{"formula": "iridium oxide", "sg": "P4₂/mnm, No. 136", "case": "interstitial Ar atom (Arᵢ), argon pressure of 1 bar, provided no compound is formed", "xc": "PBEsol on rescaled r2SCAN geometries", "remark": "not checked against measurements", "base-10 logarithm of the solid solubility of argon at 100 °C in atoms per matrix atom": -124.7, "base-10 logarithm of the solid solubility of argon at 400 °C in atoms per matrix atom": -72.4, "base-10 logarithm of the solid solubility of argon at 800 °C in atoms per matrix atom": -48.2}
{"formula": "Pt", "sg": "Fm-3m", "case": "interstitial Ar, Ar takes a site of Pt and pushes that atom out, under 1 bar of Ar, if no compound forms", "xc": "RPBE on rescaled r2SCAN geometries", "remark": "not checked against measurements; run without spin, though r2SCAN would give the crystal moments; the small cell strains the interstitial, raising its energy", "base-10 logarithm of the solid solubility of argon at 100 °C in atoms per matrix atom": -144.9, "base-10 logarithm of the solid solubility of argon at 400 °C in atoms per matrix atom": -83.0, "base-10 logarithm of the solid solubility of argon at 800 °C in atoms per matrix atom": -54.2}